DFT results

At the DFT (r2SCAN) level, La8RuRh2Pt (P2/m) shows an average atomic basin volume of lanthanum from Bader analysis of 31.4 Å³, an average atomic basin volume of ruthenium from Bader analysis of 35.7 Å³, an average atomic basin volume of rhodium from Bader analysis of 36.4 Å³ and an average atomic basin volume of platinum from Bader analysis of 39.8 Å³. According to DFT (r2SCAN), Eu3Au (Pnma) has an average atomic basin volume of europium from Bader analysis of 31.9 Å³ and an average atomic basin volume of gold from Bader analysis of 41.6 Å³. At the r²SCAN+rVV10 level, Bi3Te2Se (P-3m1) shows an average atomic basin volume of bismuth from Bader analysis of 29.5 Å³, an average atomic basin volume of tellurium from Bader analysis of 39.3 Å³ and an average atomic basin volume of selenium from Bader analysis of 32.2 Å³. At the DFT (r2SCAN) level, Lu2CoGa3 (P-3m1) shows an average atomic basin volume of lutetium from Bader analysis of 15.2 Å³, an average atomic basin volume of cobalt from Bader analysis of 17.1 Å³ and an average atomic basin volume of gallium from Bader analysis of 20.1 Å³.